First-principles data

PBEsol ΔSCF on r²SCAN+rVV10 geometries run on pristine cobalt (0001) substrate, surface Co atom (bonded to H and 9 Co; level with the adsorbate-free surface's top heavy atom; one of 2 alike) beside reacted SiHCl3 (split into Cl2Si (on Co), H (on Co) and Cl (on Co)), coverage = 1.19/nm2 (remark: its lab check passed, but had no case like this; other products may be lower; about the mean of a spin-split line) finished: ΔEB(Co 2p3/2) relative to the substrate line = -0.17 eV
r²SCAN ΔSCF on r²SCAN+rVV10 geometries run on Si-terminated bare CoSi2(111) surface (outermost trilayer Si-Co-Si), surface Co atom (bonded to 7 Si, and to Al of the adsorbate; 0.6 Å below the adsorbate-free surface's top heavy atom) beside intact adsorbed AlMe2(OiPr), coverage = 0.91/nm2 (remark: its lab check passed, but had no case like this; at best metastable, as a reacted form is lower) finished: ΔEB(Co 2p3/2) relative to the substrate line = -0.02 eV, initial-state contribution to the Co 2p3/2 core-level shift relative to the substrate peak = 0.05 eV, Co 2p3/2 XPS shift due to final-state effects, measured from the substrate's own peak = -0.07 eV